Relaxed structures from a DFT study of these cases:
- RuO4 adsorbed on a full inhibitor layer of octylphosphonic acid (bound by OctPO3H2 → PC8H18O3* + ½ H2; 5.4 per nm²) on bare Cu(111)
- the reaction [C8H17O3P]H* + RuO4 → [C8H17O3P]ORuO2(OH)* at a full inhibitor layer of octylphosphonic acid (bound by OctPO3H2 → PC8H18O3* + ½ H2; 5.4 per nm²) on bare Cu(111)
- the reaction RuO4 → RuO3* + O* at a full inhibitor layer of octylphosphonic acid (bound by OctPO3H2 → PC8H18O3* + ½ H2; 5.4 per nm²) on bare Cu(111)
- RuO4 adsorbed on a full inhibitor layer of octylphosphonic acid (bound by OctPO3H2 → PC8H18O3* + ½ H2; 5.4 per nm²), less one molecule per cell, on bare Cu(111)
- the reaction [C8H17O3P]H* + RuO4 → [C8H17O3P]RuO3(OH)* at a full inhibitor layer of octylphosphonic acid (bound by OctPO3H2 → PC8H18O3* + ½ H2; 5.4 per nm²), less one molecule per cell, on bare Cu(111)
- the reaction RuO4 → RuO4* (between the inhibitors) at a full inhibitor layer of octylphosphonic acid (bound by OctPO3H2 → PC8H18O3* + ½ H2; 5.4 per nm²), less one molecule per cell, on bare Cu(111)

They can include metastable forms and reference structures, such as a clean host or a free molecule. Learned potentials proposed many of the starting structures, and made any amorphous part.

A slab (C56Cu108H126O25P7Ru), relaxed in r2SCAN+rVV10 with the first 54 atoms held:
323
Lattice="13.0813 0 0 -6.5407 11.3288 0 0 0 32.5" pbc="T T F"
Cu 2.907 0 6
Cu 7.267 0 6
Cu 11.628 0 6
Cu 0.727 1.259 6
Cu 5.087 1.259 6
Cu 9.448 1.259 6
Cu -1.454 2.518 6
Cu 2.907 2.518 6
Cu 7.267 2.518 6
Cu 0.727 3.776 6
Cu 5.087 3.776 6
Cu 9.448 3.776 6
Cu -1.454 5.035 6
Cu 2.907 5.035 6
Cu 7.267 5.035 6
Cu -3.634 6.294 6
Cu 0.727 6.294 6
Cu 5.087 6.294 6
Cu -1.454 7.553 6
Cu 2.907 7.553 6
Cu 7.267 7.553 6
Cu -3.634 8.811 6
Cu 0.727 8.811 6
Cu 5.087 8.811 6
Cu -5.814 10.07 6
Cu -1.453 10.07 6
Cu 2.907 10.07 6
Cu 1.454 0 8.056
Cu 5.814 0 8.056
Cu 10.174 0 8.056
Cu -0.727 1.259 8.056
Cu 3.634 1.259 8.056
Cu 7.994 1.259 8.056
Cu 1.454 2.518 8.056
Cu 5.814 2.518 8.056
Cu 10.174 2.518 8.056
Cu -0.727 3.776 8.056
Cu 3.634 3.776 8.056
Cu 7.994 3.776 8.056
Cu -2.907 5.035 8.056
Cu 1.454 5.035 8.056
Cu 5.814 5.035 8.056
Cu -0.727 6.294 8.056
Cu 3.634 6.294 8.056
Cu 7.994 6.294 8.056
Cu -2.907 7.553 8.056
Cu 1.454 7.553 8.056
Cu 5.814 7.553 8.056
Cu -5.087 8.811 8.056
Cu -0.727 8.811 8.056
Cu 3.634 8.811 8.056
Cu -2.907 10.07 8.056
Cu 1.454 10.07 8.056
Cu 5.814 10.07 8.056
Cu 4.334 0.01 10.124
Cu 2.17 1.237 10.088
Cu 10.913 1.241 10.118
Cu 6.522 1.259 10.118
Cu -0.011 2.524 10.098
Cu 4.349 2.494 10.083
Cu 8.711 2.51 10.107
Cu 10.892 3.732 10.11
Cu 2.17 3.777 10.11
Cu 6.544 3.753 10.096
Cu 0.007 5.019 10.086
Cu 4.347 5.035 10.088
Cu 8.722 5.009 10.086
Cu -2.192 6.295 10.095
Cu 6.536 6.289 10.102
Cu -0.017 7.548 10.075
Cu 4.341 7.526 10.138
Cu 8.712 7.56 10.095
Cu -2.192 8.804 10.106
Cu 2.175 8.779 10.127
Cu 6.541 8.794 10.136
Cu 4.338 10.05 10.074
Cu -0.009 10.054 10.08
Cu 2.175 11.309 10.085
Cu 6.524 11.284 10.106
Cu 2.185 6.276 10.152
Cu -4.372 10.064 10.176
Cu 0.708 1.239 12.041
Cu 5.081 3.75 12.033
Cu 9.426 1.217 12.08
Cu 2.882 2.501 12.074
Cu -1.468 5.017 12.05
Cu 7.257 4.984 12.079
Cu 0.676 6.274 12.08
Cu 5.113 6.272 12.148
Cu 9.435 6.254 12.067
Cu -1.494 7.525 12.148
Cu 7.281 7.558 12.148
Cu 0.667 8.846 12.118
Cu 5.047 8.777 12.081
Cu -1.445 10.111 12.079
Cu 2.847 10.062 12.143
Cu 0.724 11.308 12.091
Cu 5.049 11.302 12.125
Cu 2.87 0.026 12.223
Cu 5.094 1.275 12.19
Cu 7.281 2.5 12.176
Cu 11.629 2.46 12.199
Cu 0.709 3.77 12.157
Cu 9.49 3.767 12.164
Cu 2.906 5.008 12.187
Cu 2.877 7.534 12.234
Cu -3.585 8.836 12.167
Cu 7.265 10.059 12.235
O 0.08 7.555 13.712
O 4.528 10.008 13.734
O 8.198 6.714 13.832
O 7.536 2.361 14.107
O 0.613 3.908 14.147
O 3.396 4.407 14.053
O 5.371 6 14.109
O -3.042 8.413 14.122
O 2.75 0.329 14.244
O 5.02 1.476 14.186
O -1.045 2.029 14.228
O 9.603 3.86 14.191
O 2.545 7.771 14.198
O 7.001 10.036 14.204
H 10.654 1.625 14.745
H 5.503 7.419 14.708
H -2.251 9.607 14.703
H 1.038 5.225 14.85
H 9.957 5.221 14.829
P -3.836 7.287 14.797
P 1.186 7.454 14.797
P 5.634 9.709 14.78
P 4.124 0.473 14.9
P 8.791 2.735 14.857
H 5.401 2.923 14.875
P 4.541 4.963 14.888
O -1.673 10.409 14.91
H 1.577 1.25 15.001
O 9.688 1.438 14.969
P -0.008 2.825 15.027
O -2.875 6.119 15.228
O 5.547 8.238 15.294
O 5.455 3.783 15.383
O 1.139 6.032 15.445
O 1.067 1.849 15.62
H 0.635 9.523 15.812
H 7.884 8.747 15.987
H 11.899 0.329 16.105
H -1.398 4.374 16.117
H 3.47 6.622 16.148
C 0.797 8.509 16.192
C -4.528 7.944 16.301
C 5.35 10.588 16.31
H 7.623 4.054 16.354
C 4.052 5.74 16.418
H -1.302 8.045 16.37
H 3.537 2.031 16.528
C 8.354 3.256 16.502
C -0.661 3.65 16.481
H 3.209 10.576 16.532
C 3.922 1.009 16.593
H 7.191 6.3 16.611
H 7.108 1.504 16.771
H -3.694 8.422 16.826
H 1.694 8.537 16.82
H 0.172 4.25 16.863
H 2.513 4.288 16.866
H 4.974 6.111 16.879
H 6.236 10.382 16.925
H -4.454 11.225 16.862
H 4.916 1.075 17.046
H 9.231 3.7 16.982
C -0.408 8.012 17
H 3.984 9.062 16.982
C 4.079 10.152 17.043
H 10.999 2.201 17.233
C 7.854 6.935 17.208
H -0.26 6.957 17.253
C 2.981 0.151 17.44
C 7.75 2.156 17.376
C 3.299 4.842 17.391
C -1.232 2.786 17.602
H 8.602 6.273 17.66
H -3.072 10.534 17.701
H 8.55 1.518 17.77
H 3.985 4.095 17.806
H 6.199 8.147 17.83
H -0.478 2.06 17.928
H -0.87 9.847 18.039
H 6.041 3.227 18.083
H 1.907 6.31 18.109
C 7.049 7.636 18.298
C -0.638 8.801 18.283
H 2.181 1.881 18.415
C 6.947 2.779 18.51
H -2.393 4.385 18.481
C 2.69 5.66 18.521
C 4.092 10.563 18.509
H 10.74 0.32 18.59
H -2.667 8.104 18.557
C 2.57 0.896 18.703
C -1.673 3.623 18.804
H 7.667 8.423 18.751
H 1.959 10.57 18.804
H 0.619 0.017 18.933
H 7.52 3.616 18.929
H 3.458 6.328 18.932
H 0.289 8.825 18.867
H 5.97 5.883 18.965
H 4.98 10.135 18.993
C -1.747 8.208 19.148
H 6.065 0.942 19.241
H 1.39 4.101 19.245
H -0.809 4.176 19.197
H 2.727 9.031 19.15
H 3.458 1.089 19.32
C 2.848 10.118 19.263
C 6.547 6.712 19.399
H -1.467 7.185 19.437
C 1.523 0.175 19.538
H 9.897 2.282 19.54
C 6.574 1.832 19.639
C 2.122 4.815 19.647
H -4.656 10.505 19.812
C 10.819 2.751 19.908
H 7.405 6.248 19.904
H 4.808 7.867 19.933
H 7.488 1.464 20.124
H 11.519 1.93 20.098
H 2.925 4.204 20.081
H -2.326 10.046 20.097
H 4.756 2.837 20.185
H 0.59 6.159 20.35
C 5.696 7.448 20.427
C -2.049 9.025 20.397
H 0.822 1.954 20.521
H 9.667 5.279 20.468
H -4.045 8.241 20.639
C 5.686 2.513 20.672
H 8.5 3.992 20.745
C 1.483 5.653 20.743
C 2.887 10.46 20.747
C 1.165 0.948 20.799
H 6.261 8.313 20.801
H 9.556 0.216 20.869
H 6.176 3.435 21.012
H 2.178 6.452 21.031
H -1.139 9.124 21
H 12.249 0.201 21.1
H 0.759 10.489 21.062
C 10.522 3.453 21.228
C 9.394 4.474 21.162
H 4.66 5.739 21.24
H 3.775 10.001 21.2
C -3.157 8.433 21.259
H 2.074 1.103 21.395
H 1.504 8.93 21.361
H 4.861 0.723 21.548
C 1.644 10.011 21.501
H -1.653 3.951 21.594
C 5.264 6.583 21.603
H -2.835 7.458 21.643
C 0.109 0.272 21.659
H 0.44 4.031 21.698
C 5.349 1.651 21.879
H 6.952 10.568 21.865
H 10.275 2.688 21.972
C 1.119 4.847 21.979
H -3.82 10.318 22.043
H 6.152 6.136 22.069
H 3.564 7.754 22.214
H 6.278 1.341 22.376
H 3.535 2.683 22.368
H 2.021 4.356 22.364
H 8.364 5.923 22.363
C -3.543 9.33 22.429
C 9.041 5.077 22.519
H -0.421 6.162 22.708
C 4.481 7.351 22.661
H 7.515 8.579 22.658
H -0.375 2.047 22.767
C 4.452 2.367 22.881
C -0.133 0.998 22.975
H 7.488 3.653 23.043
H -3.139 5.499 22.978
H 5.068 8.222 22.978
C 1.696 10.319 22.992
H 8.373 0.071 23.131
C 0.491 5.683 23.082
H -2.663 9.491 23.061
H 4.947 3.29 23.207
H 10.888 0.389 23.252
H 1.176 6.5 23.339
C -4.681 8.772 23.271
H 2.585 9.846 23.426
H -0.443 10.362 23.356
C 8.39 4.09 23.482
H 0.799 1.014 23.552
H 3.548 5.622 23.579
H 0.297 8.782 23.605
H 9.061 3.269 23.744
H -4.401 7.826 23.738
C 0.45 9.857 23.733
C 11.834 0.371 23.8
H 3.577 0.6 23.789
C 4.135 6.496 23.872
H 5.517 10.655 24.032
C 4.099 1.512 24.088
H -0.596 4.122 24.127
H -4.969 9.466 24.065
C 0.175 4.871 24.33
O -1.966 7.335 24.34
H 8.103 4.582 24.413
H 5.042 6.134 24.362
H 4.996 1.203 24.63
H 3.556 7.054 24.61
H 11.684 0.896 24.745
H 1.064 4.342 24.685
H 3.457 2.049 24.789
H 0.516 10.061 24.803
H -0.181 5.505 25.143
O -2.333 9.747 25.633
Ru -2.084 8.086 25.859
O -3.389 7.426 26.709
O -0.648 7.827 26.717

A slab (C56Cu108H126O25P7Ru), relaxed in r2SCAN+rVV10 with the first 54 atoms held:
323
Lattice="13.0813 0 0 -6.5407 11.3288 0 0 0 32.5" pbc="T T F"
Cu 2.907 0 6
Cu 7.267 0 6
Cu 11.628 0 6
Cu 0.727 1.259 6
Cu 5.087 1.259 6
Cu 9.448 1.259 6
Cu -1.454 2.518 6
Cu 2.907 2.518 6
Cu 7.267 2.518 6
Cu 0.727 3.776 6
Cu 5.087 3.776 6
Cu 9.448 3.776 6
Cu -1.454 5.035 6
Cu 2.907 5.035 6
Cu 7.267 5.035 6
Cu -3.634 6.294 6
Cu 0.727 6.294 6
Cu 5.087 6.294 6
Cu -1.454 7.553 6
Cu 2.907 7.553 6
Cu 7.267 7.553 6
Cu -3.634 8.811 6
Cu 0.727 8.811 6
Cu 5.087 8.811 6
Cu -5.814 10.07 6
Cu -1.453 10.07 6
Cu 2.907 10.07 6
Cu 1.454 0 8.056
Cu 5.814 0 8.056
Cu 10.174 0 8.056
Cu -0.727 1.259 8.056
Cu 3.634 1.259 8.056
Cu 7.994 1.259 8.056
Cu 1.454 2.518 8.056
Cu 5.814 2.518 8.056
Cu 10.174 2.518 8.056
Cu -0.727 3.776 8.056
Cu 3.634 3.776 8.056
Cu 7.994 3.776 8.056
Cu -2.907 5.035 8.056
Cu 1.454 5.035 8.056
Cu 5.814 5.035 8.056
Cu -0.727 6.294 8.056
Cu 3.634 6.294 8.056
Cu 7.994 6.294 8.056
Cu -2.907 7.553 8.056
Cu 1.454 7.553 8.056
Cu 5.814 7.553 8.056
Cu -5.087 8.811 8.056
Cu -0.727 8.811 8.056
Cu 3.634 8.811 8.056
Cu -2.907 10.07 8.056
Cu 1.454 10.07 8.056
Cu 5.814 10.07 8.056
Cu 10.905 1.244 10.122
Cu 2.177 1.254 10.089
Cu 6.508 1.27 10.068
Cu -0.012 2.512 10.121
Cu 4.342 2.502 10.073
Cu 8.71 2.503 10.112
Cu 6.536 3.776 10.078
Cu 10.904 3.754 10.089
Cu 0.006 5.01 10.105
Cu 4.337 5.044 10.101
Cu 8.699 5.029 10.089
Cu -2.196 6.279 10.108
Cu 2.189 6.279 10.106
Cu -0.014 7.546 10.097
Cu 4.342 7.534 10.099
Cu -2.185 8.783 10.122
Cu 2.171 8.807 10.142
Cu 6.54 8.78 10.143
Cu -0.014 10.035 10.065
Cu -4.38 10.051 10.13
Cu 4.351 10.061 10.104
Cu -2.199 11.315 10.139
Cu 2.196 11.304 10.068
Cu 6.541 11.309 10.09
Cu 2.165 3.775 10.159
Cu 6.542 6.298 10.152
Cu 8.716 7.534 10.154
Cu 5.048 3.788 12.02
Cu 0.715 11.321 11.95
Cu 11.659 0.02 12.115
Cu 0.738 1.261 12.079
Cu 9.438 1.265 12.136
Cu 2.891 2.522 12.117
Cu 7.259 2.552 12.137
Cu 9.473 3.761 12.064
Cu -1.428 5.007 12.09
Cu 7.221 5.012 12.133
Cu 0.734 6.259 12.053
Cu 5.088 6.286 12.142
Cu 2.888 7.522 12.146
Cu -3.608 8.818 12.141
Cu 5.055 8.752 12.081
Cu -1.482 10.071 12.138
Cu 5.03 1.268 12.177
Cu 11.595 2.491 12.171
Cu 0.698 3.75 12.225
Cu 2.892 5.019 12.235
Cu 9.426 6.237 12.156
Cu -1.483 7.478 12.17
Cu 0.682 8.817 12.171
Cu 7.22 10.048 12.176
Cu 2.915 10.067 12.21
Cu -3.714 11.309 12.154
Cu 7.313 7.551 12.276
O 6.487 1.44 13.532
O 8.783 0.083 13.558
O -0.136 10.09 13.574
O 3.856 2.186 13.845
O 1.279 7.591 13.772
O 9.607 4.861 13.898
O 3.94 9.092 13.858
O 5.903 10.669 13.879
O 7.189 4.168 14.014
O 5.129 6.414 14.076
O -1.071 6.757 14.132
O -3.218 9.161 14.088
O 11.364 2.346 14.185
O 0.566 3.436 14.174
O 2.043 0.497 14.295
O 2.969 5.089 14.268
O 7.785 7.701 14.322
Ru 7.218 0.118 14.626
H 9.938 2.495 14.709
P 8.536 4.166 14.749
P 0.264 7.103 14.817
P 4.955 9.818 14.751
H -2.449 10.526 14.776
P 3.287 1.19 14.855
H 5.878 4.157 14.909
O 8.992 2.687 15.031
P -0.491 2.754 15.02
H 1.643 5.435 14.993
P 4.251 5.561 14.97
H -2.365 6.908 14.983
H 6.424 8.23 15.03
P -4.057 8.277 15.015
H 0.746 0.981 15.126
O 4.35 0.058 15.204
O 5.079 4.33 15.491
O 0.895 5.868 15.528
H 10.042 0.155 15.595
O -3.141 7.142 15.585
O 5.784 8.777 15.573
O 0.124 1.49 15.727
H -0.786 8.972 15.803
H -1.625 4.566 16.008
C 4.234 10.814 16.049
H 2.348 2.877 16.149
H -5.229 9.968 16.146
H 7.601 5.746 16.186
H 3.155 7.26 16.168
C -0.066 8.235 16.168
O 7.344 0.118 16.301
H 11.605 0.107 16.395
C 3.042 2.067 16.394
C -1.004 3.76 16.415
C 8.237 4.874 16.361
H 0.852 8.785 16.396
C 3.835 6.455 16.465
C -4.524 9.199 16.47
H 4.003 2.549 16.601
H 6.763 3.34 16.843
H -0.097 4.242 16.789
H 9.176 5.25 16.768
H 4.76 6.944 16.784
H -3.622 9.715 16.814
H 2.716 9.543 16.916
H -1.417 6.852 17.148
H 10.448 2.553 17.193
H 7.163 7.715 17.199
C 3.639 10.043 17.226
H 1.726 0.607 17.305
C 7.569 3.894 17.33
H 2.354 5.096 17.268
C -0.596 7.52 17.419
C -1.709 3.019 17.55
H 4.332 9.26 17.549
C 2.554 1.257 17.595
C 3.245 5.631 17.606
C 7.964 8.347 17.589
H 8.297 3.144 17.651
H 0.191 6.888 17.84
H -1.067 2.203 17.902
H 3.966 4.872 17.926
H 3.361 0.606 17.95
H -4.35 7.672 17.982
H -1.812 9.193 18.017
H 9.21 0.438 18.068
H 6.312 5.413 18.173
H 1.342 2.873 18.316
H 6.699 9.934 18.284
H -2.645 4.783 18.367
H 2.253 7.357 18.415
C 3.342 10.968 18.4
C 7.014 4.646 18.529
C -1.096 8.499 18.474
H 10.817 0.124 18.718
C 2.078 2.166 18.723
C -2.015 3.955 18.715
C 7.406 9.209 18.709
C 2.869 6.525 18.781
H -0.264 9.123 18.826
H 7.828 5.194 19.023
H 2.914 2.777 19.086
H 5.458 3.26 19.064
H -1.082 4.422 19.059
H 3.774 6.992 19.192
H -4.866 9.799 19.155
H -2.623 7.229 19.297
H 1.781 9.777 19.265
H 5.829 7.901 19.355
H 0.601 0.818 19.51
H 9.47 2.764 19.525
C 6.308 3.763 19.545
H 1.226 5.321 19.468
C 2.722 10.241 19.584
C -1.755 7.798 19.655
C 6.708 8.397 19.788
C 1.444 1.413 19.886
H 6.983 2.962 19.874
C 10.381 3.261 19.882
C 2.12 5.801 19.889
H 3.376 9.414 19.895
H -1.067 7.053 20.074
H 7.368 7.589 20.127
H 2.163 0.692 20.298
H 11.027 2.458 20.261
H 2.738 4.985 20.285
H -2.82 9.546 20.325
H 5.176 5.375 20.406
H 8.37 0.663 20.456
H 0.272 3.081 20.574
H 9.415 5.033 20.636
H 1.121 7.561 20.613
H 5.641 10.061 20.636
C 5.825 4.558 20.75
C -2.195 8.752 20.756
C 2.456 11.149 20.776
C 0.952 2.331 20.998
C 10.023 4.204 21.022
C 1.708 6.729 21.022
C 6.287 9.242 20.98
H 9.944 0.264 21.115
H 6.687 5.045 21.226
H -1.313 9.258 21.169
H 4.221 3.238 21.316
H 1.799 2.896 21.406
H -2.144 4.668 21.416
H 7.176 9.722 21.41
H 2.604 7.189 21.459
H -3.887 7.639 21.485
H 4.652 8.013 21.645
H 0.831 10.012 21.607
H 12.47 1.038 21.72
H 0.023 5.566 21.686
H 8.343 3.083 21.757
C 5.082 3.731 21.788
C -2.957 8.066 21.882
C 1.785 10.439 21.943
C 0.244 1.595 22.128
H 5.731 2.921 22.147
C 0.913 6.04 22.121
C 5.569 8.451 22.061
C 9.273 3.512 22.152
H -2.373 7.214 22.253
H 2.399 9.586 22.257
H 6.191 7.599 22.366
H 9.863 2.661 22.513
H 1.507 5.222 22.547
H 0.916 0.838 22.553
H 3.957 5.37 22.6
H -3.839 9.862 22.669
H 7.468 0.876 22.815
H -0.896 3.287 22.801
H -0.107 7.805 22.8
C 4.602 4.564 22.97
H 8.373 5.292 22.958
C -3.284 8.993 23.045
H 4.591 10.133 22.972
C 8.076 0.022 23.137
C -0.242 2.522 23.235
C 0.488 6.991 23.232
C 8.945 4.429 23.321
C 5.22 9.29 23.283
H 5.465 5.059 23.432
H 9.031 0.446 23.47
H -2.35 9.389 23.46
H 2.994 3.241 23.571
H 0.613 3.064 23.654
H 9.877 4.839 23.729
H 1.378 7.467 23.657
H 6.137 9.733 23.687
H 8.05 7.924 23.756
H -1.2 5.828 23.933
H 11.234 1.255 23.956
H 7.226 3.326 24.048
C 3.86 3.742 24.013
H 3.594 8.038 23.979
H -0.109 10.231 23.997
C -4.083 8.305 24.143
C -0.976 1.788 24.348
C -0.301 6.303 24.336
C 0.857 10.644 24.301
H 4.505 2.967 24.434
C 8.171 3.723 24.426
C 4.514 8.487 24.365
H -3.531 7.454 24.551
H 5.148 7.671 24.722
H 1.468 9.815 24.666
H -0.329 1.047 24.824
H 8.744 2.881 24.825
H 3.501 4.362 24.837
H 0.294 5.52 24.813
H -4.309 8.985 24.967
H -1.326 2.475 25.121
H -0.613 7.007 25.109
H 0.681 11.324 25.137
H 4.248 9.107 25.224
H 7.943 4.396 25.255
